Computed values

When K₂AgAuS₂ (P6̄m2) (ordered P6̄m2 structure with 50% unlike-atom pairs) is calculated with HSEsol+SOC, the computed band gap is 0.4 eV. When Ti₂Au₂AlGa (P4̄m2) is calculated with r²SCAN+rVV10, the formation energy is -0.5 eV/atom. We ran OFR2 on Zr₁₀MoW (P1̄) and found that its density of states within about 0.4 eV of the Fermi level is 1.332 states/eV per atom. When Bi₂RuAlO₆ (R3̄) is calculated with HSEsol, the computed band gap is 0.0 eV. We ran DFT (PBEsol) on Ti₅MoFe₆ (Immm) (+1.2% uniaxial deformation along [100]) and found that its lattice constant a is 4.183 Å, its lattice constant b is 5.822 Å, its lattice constant c is 12.33 Å, its density is 7.416 g/cm³, its mean distance to the nearest neighbour is 2.513 Å and its shortest distance from Fe to its first shell of neighbours is 2.511 Å. We ran HSE06 hybrid DFT on In₃BAs₂Sb₂ (Pmm2) and found that its computed band gap is 0.0 eV. When CrWMn₂Rh₁₂ (I4/mmm) is calculated with DFT (PBEsol), the density of states within about 0.4 eV of the Fermi level is 0.929 states/eV per atom, the spin polarisation near the Fermi level is 30.81 % and the largest spin moment on one atom is 3.101 μB. We ran DFT (PBEsol) on LiAgMoO4 (I-4) and found that its electron effective mass is 0.91 m_e. We ran HSE06 hybrid DFT on CoFe7 (Fm-3m) and found that its volume is 13 Å³/atom. We ran r2SCAN meta-GGA on ZrGe₃ (Cmcm) and found that its density is 6.992 g/cm³, its mean distance to the nearest neighbour is 2.584 Å, its lattice constant a is 3.864 Å, its lattice constant b is 19.78 Å, its lattice constant c is 3.842 Å and its mean distance from the Zr site to its 10 nearest neighbours is 2.898 Å. We ran vdW-DF3-opt1 on TaNbTe (P4mm) and found that its density of states within about 0.2 eV of the Fermi level is 0.766 states/eV per atom. We ran HSE06 hybrid DFT on IrPd (I4₁/amd) (lattice parameters set to IrNi values) and found that its computed band gap is 0.0 eV.